Simulation summary

rSCAN predicts that CdGeN2 (space group P3m1) (+3% biaxial strain in the (10-10) plane) (remark: doubtful: it includes the strain energy of another functional's geometry) has a strain energy E_s of 17.21 meV atom⁻¹.

r²SCAN gives As2Pd2Sr (space group I4/mmm) (ε_biax = +3% in the (001) plane) a strain energy E_s of 13.06 meV atom⁻¹ and a mean in-plane stress σ_∥ (positive = tensile) of 3.456 GPa.

DFT-LDA gives AlGeO8SiTa (space group I-4m2) (ε_biax = +1% in the (001) plane) a strain energy E_s of 2.536 meV atom⁻¹ and a mean in-plane stress σ_∥ (positive = tensile) of 4.426 GPa.

MACE-MPA-0 (machine-learned potential) gives Co8CuNbTi2 (space group Pmm2) (ε_biax = -1% in the (001) plane) a strain energy E_s of 1.955 meV atom⁻¹ and a mean in-plane stress σ_∥ (positive = tensile) of -2.563 GPa.

PET-OMat-S (machine-learned potential) predicts that MnP-type NiSi (space group Pnma) (ε_biax = -1% in the (001) plane) has a strain energy E_s of 2.023 meV atom⁻¹ and a mean in-plane stress σ_∥ (positive = tensile) of -2.736 GPa.

GGA-PBE predicts that BaO6SrZr2 (space group Cmcm) (+1.6% (001) biaxial strain, out-of-plane dimension fixed) has a strain energy E_s of 7.696 meV atom⁻¹ and a mean in-plane stress σ_∥ (positive = tensile) of 5.240 GPa.

DFT-LDA gives ordered Sn0.125Si0.375Ge0.5 (space group P-43m) (ε_biax = +2% in the (001) plane) a strain energy E_s of 7.066 meV atom⁻¹ and a mean in-plane stress σ_∥ (positive = tensile) of 2.488 GPa.

GGA-PBEsol predicts that CaO9Pb2Zr3 (space group P4mm) (ε_biax = -0.5% in the (001) plane) has a strain energy E_s of 0.461 meV atom⁻¹ and a mean in-plane stress σ_∥ (positive = tensile) of -0.979 GPa.